bare Cu(111), reaction thiophene → C4H3S* + H* (by C-H scission), 0.88 nm² cell, gas at 10 Pa by transition-state theory on rev-vdW-DF2//r2SCAN+rVV10 (remark: this method missed its lab check on sticking probabilities) => Arrhenius activation energy for reaction from the adsorbed state (250 °C) 1.19 eV, log10 of the first-order rate constant for reaction of the adsorbed species, in s⁻¹, at 250 °C 1.2, log10(k_rev/s⁻¹) at 250 °C 5.0, log10 of the reactive uptake coefficient at 250 °C -10.0
Ru(0001) (clean surface), reaction HfCl4 → HfCl3* + Cl* at a full inhibitor layer of butanal (bound by butanal → C4H7O* + ½ H2; 3.8 per nm²), less one molecule per cell,, 1.57 nm² cell, gas at 10 Pa by transition-state theory on r2SCAN+rVV10 (remark: not checked against measurements; from a constrained structure, not a true saddle; the inhibitors move aside, over an unknown barrier; with estimated vibrations) => Arrhenius activation energy for reaction from the adsorbed state (250 °C) 0.25 eV, log10 of the pre-exponential factor for the reaction from the adsorbed state in s⁻¹ at 250 °C 13.1, log10 of the first-order rate constant for reaction of the adsorbed species, in s⁻¹, at 250 °C 10.7, log10(k_rev/s⁻¹) at 250 °C 9.0, log₁₀ of the forward reaction rate per surface site (s⁻¹) at 250 °C, back reaction ignored 4.1
W(110) (clean surface), reaction Hf(NEtMe)4 → C12H31HfN4* + H* (by C-H scission; Hf(NEtMe)4 = tetrakis(ethylmethylamido)hafnium) at a full inhibitor layer of acetylacetone (enol) (bound by Hacac → C5H7O2* + ½ H2; 2.7 per nm²), 1.48 nm² cell, gas at 10 Pa by transition-state theory on optB88-vdW//r2SCAN+rVV10 (remark: not checked against measurements; with estimated vibrations) => Arrhenius activation energy for reaction from the adsorbed state (250 °C) 2.00 eV, log10 of the first-order rate constant for reaction of the adsorbed species, in s⁻¹, at 250 °C -9.9, log10 of the reactive uptake coefficient at 250 °C -20.9
HfO2(-111) (monoclinic, chlorinated, terminal Cl 2.3/nm², bridging Cl 6.9/nm²), reaction Cl* + BuSH → SBu* + HCl (BuSH = butanethiol), 1.31 nm² cell, gas at 10 Pa by transition-state theory on HSE06-D3(BJ)//r2SCAN+rVV10 (remark: r2SCAN+rVV10 missed its lab check on sticking probabilities; includes the strain of a crowded layer) => Arrhenius activation energy for reaction from the adsorbed state (250 °C) 1.63 eV, log10 of the first-order rate constant for reaction of the adsorbed species, in s⁻¹, at 250 °C -4.7, log10(k_rev/s⁻¹) at 250 °C 1.0, log10 of the reactive uptake coefficient at 250 °C -16.4
a-Al2O3 (7.2 OH/nm²), reaction O-H* + MoO2Cl2 → O-MoO2Cl* + HCl at a full inhibitor layer of 1,2,4-triazole (bound by triazole + OH* → C2H2N3* + H2O; 2.7 per nm²), 1.11 nm² cell, gas at 10 Pa by transition-state theory on rev-vdW-DF2//r2SCAN+rVV10 (remark: not checked against measurements; from a constrained structure, not a true saddle; one patch of a glass that a learned potential made; the slab has a lower form; with estimated vibrations) => Arrhenius activation energy for reaction from the adsorbed state (400 °C) 0.98 eV, log10 of the first-order rate constant for reaction of the adsorbed species, in s⁻¹, at 400 °C 5.9, log10(k_rev/s⁻¹) at 400 °C 11.1, log10 of the reactive uptake coefficient at 400 °C -3.9
a-SiO2 (4.1 OH/nm²), reaction [C5H13O2Si]* + Mo(CO)6 → [C5H13O2Si]Mo(CO)5* + CO at a full inhibitor layer of trimethoxy(propyl)silane (bound by Si(nPr)(OMe)3 + H* → SiC5H13O2* + CH4O; 2.8 per nm²), 1.45 nm² cell, gas at 10 Pa by transition-state theory on HSE06-D3(BJ)//r2SCAN+rVV10 (remark: not checked against measurements; one patch of a glass that a learned potential made; the slab has a lower form; with estimated vibrations) => Arrhenius activation energy for reaction from the adsorbed state (250 °C) 1.67 eV, log10 of the first-order rate constant for reaction of the adsorbed species, in s⁻¹, at 250 °C -4.0, log10(k_rev/s⁻¹) at 250 °C 9.4, log10 of the reactive uptake coefficient at 250 °C -16.5
β-Si3N4(0001) with surface group densities of 6.0 nm⁻² (OH) and 6.0 nm⁻² (NH), reaction O-H* + HfCp(OMe)3 → O-Hf(C5H5)(OMe)2* + MeOH (HfCp(OMe)3 = (cyclopentadienyl)trimethoxohafnium), 1.50 nm² cell, gas at 10 Pa by transition-state theory on optB88-vdW//r2SCAN+rVV10 (remark: r2SCAN+rVV10 missed its lab check on sticking probabilities; the slab has a lower form) => Arrhenius activation energy for reaction from the adsorbed state (250 °C) 0.25 eV, log10 of the first-order rate constant for reaction of the adsorbed species, in s⁻¹, at 250 °C 10.7, log10(k_rev/s⁻¹) at 250 °C 7.3, log10 of the reactive uptake coefficient at 250 °C 0.0
TiN(100) (clean surface), reaction HfCl4 → HfCl3* + Cl* at a full inhibitor layer of acetylacetone (enol) (bound by Hacac → C5H7O2* + ½ H2; 3.4 per nm²), 1.78 nm² cell, gas at 10 Pa by transition-state theory on rev-vdW-DF2//r2SCAN+rVV10 (remark: not checked against measurements; from a constrained structure, not a true saddle; with estimated vibrations) => Arrhenius activation energy for reaction from the adsorbed state (250 °C) 0.97 eV, log10 of the first-order rate constant for reaction of the adsorbed species, in s⁻¹, at 250 °C 2.2, log10(k_rev/s⁻¹) at 250 °C 9.5, log₁₀ of the forward reaction rate per surface site (s⁻¹) at 250 °C, back reaction ignored -8.1
a-TiO2 (4.1 OH/nm²), reaction Ru(dmbd)(CO)3 → Ru(dmbd)(CO)2* + CO (Ru(dmbd)(CO)3 = tricarbonyl(2,3-dimethylbutadiene)ruthenium), 1.46 nm² cell, gas at 10 Pa by transition-state theory on rev-vdW-DF2//r2SCAN+rVV10 (remark: this method missed its lab check on sticking probabilities; one patch of a glass that a learned potential made; with estimated vibrations) => Arrhenius activation energy for reaction from the adsorbed state (250 °C) 1.71 eV, log10 of the first-order rate constant for reaction of the adsorbed species, in s⁻¹, at 250 °C -3.3, log10(k_rev/s⁻¹) at 250 °C 8.8, log10 of the reactive uptake coefficient at 250 °C -14.7